Simulation summary

With r²SCAN+rVV10, we obtain for a neutral S atom on C's site in H-terminated diamond(001)-(2×1) (1.01 nm² surface cell) (remark: a carrier lies partly on the slab's underside; the dopant has lost some of that site's bonds) a Bader charge of the S atom (in the second atomic layer) of 0.38 e and a Bader charge of the S atom (in the third atomic layer (under a dimer row)) of 0.52 e. Calculations on a S atom occupying an As lattice site in Ga<sub>7</sub>AlAs<sub>8</sub> [F-43m] (ordered alloy, 16e site, 1 Al + 3 Ga neighbours at a mean 2.45 Å) with r²SCAN yield a Bader charge of the S atom (defect charge +1) of -1.15 e.